Within GGA-PBEsol, YAlO3 [R-3c] (+1.5% biaxial strain in the (0001) plane) is found to have a calculated minimum direct energy gap of 4.858 eV. CaO$_6$Zn$_5$ [P31m, No. 157] was studied in MACE-MPA-0 (machine-learned potential), where its Hill-averaged shear modulus G$_H$ equals 32.10 GPa, its Young's modulus (Voigt–Reuss–Hill average) equals 88.10 GPa, its C$_{11}$ equals 162.2 GPa, its C$_{12}$ equals 99.83 GPa, its C$_{13}$ equals 89.23 GPa and its C$_{33}$ equals 155.2 GPa. Within rSCAN, O$_4$ScTa [P$\bar{4}$m2, No. 115] is found to have a hole conductivity effective mass (directional harmonic mean) of 1.260 m₀. Within GGA-PBEsol, O$_3$RuV [R32, No. 155] is found to have a ρ$_{calc}$ of 6.864 g/cm3, a nearest-neighbor distance averaged over all atoms of 1.964 angstrom, a unit-cell edge length a of 4.654 angstrom, a unit-cell parameter c of 15.48 angstrom and a ⟨d$_{NN}$⟩ (Ru site, 6-fold coordination) of 2.037 angstrom.